(K, Ta) co-doped Ruddlesden-Popper Sr₃Ti₂O₇ (1 K on Sr sites and 1 Ta on Ti sites per 2 formula units), lowest arrangement found, stress-free, space group Amm2, the ideal Ruddlesden-Popper cell's axes a ≤ b / PBEsol on r²SCAN+rVV10 geometries (remark: not checked against measurements) / site-averaged aa component of the K Born effective charge tensor: 1.11 e / avg. K Born effective charge (BEC, bb component): 1.11 e / average dynamical effective charge of potassium in the c direction: 1.41 e / site-averaged aa component of the Sr Born effective charge tensor: 2.46 e / avg. Sr Born effective charge (BEC, bb component): 2.46 e / average dynamical effective charge of strontium in the c direction: 2.64 e